Calculated properties

## SrNi₄Si₆ in No. 121
r2SCAN meta-GGA results
Im ε_inter at ħω = 0.5 eV: 43
Im ε_inter at ħω = 0.75 eV: 47
Im ε_inter at ħω = 1 eV: 37
Im ε_inter at ħω = 1.25 eV: 22
Im ε_inter at ħω = 1.5 eV: 17
Im ε_inter at ħω = 2 eV: 18

## ZrTi₅ in No. 189
r2SCAN meta-GGA results
Im ε_inter at ħω = 0.5 eV: 48
Im ε_inter at ħω = 0.75 eV: 47
Im ε_inter at ħω = 1 eV: 46
Im ε_inter at ħω = 1.25 eV: 40
Im ε_inter at ħω = 1.5 eV: 35
Im ε_inter at ħω = 2 eV: 30

## TaNb₂Rh₃ in No. 123
r2SCAN meta-GGA results
Im ε_inter at ħω = 0.5 eV: 48
Im ε_inter at ħω = 0.75 eV: 29
Im ε_inter at ħω = 1 eV: 21
Im ε_inter at ħω = 1.25 eV: 18
Im ε_inter at ħω = 1.5 eV: 19
Im ε_inter at ħω = 2 eV: 34

## La2Mg6Ga3 in P-62m
r2SCAN meta-GGA results
Im ε_inter at ħω = 0.5 eV: 68
Im ε_inter at ħω = 0.75 eV: 43
Im ε_inter at ħω = 1 eV: 36
Im ε_inter at ħω = 1.25 eV: 28
Im ε_inter at ħω = 1.5 eV: 22
Im ε_inter at ħω = 2 eV: 20

## YPd₅Au₂ in No. 55
r2SCAN meta-GGA results
Im ε_inter at ħω = 3 eV: 14
Im ε_inter at ħω = 5 eV: 6.9

## TiPd6Te in P4/mmm
r2SCAN meta-GGA results
Im ε_inter at ħω = 0.5 eV: 71
Im ε_inter at ħω = 0.75 eV: 33
Im ε_inter at ħω = 1 eV: 26
Im ε_inter at ħω = 1.25 eV: 30
Im ε_inter at ħω = 1.5 eV: 33
Im ε_inter at ħω = 2 eV: 30

## ScNi₂Zn₃ in No. 191
r2SCAN meta-GGA results
Im ε_inter at ħω = 3 eV: 17
Im ε_inter at ħω = 5 eV: 4.5

## Rb2LiNiCl6 in P-3m1
r2SCAN+U+rVV10 results
Im ε_inter at ħω = 3 eV: 0.88
Im ε_inter at ħω = 5 eV: 0.46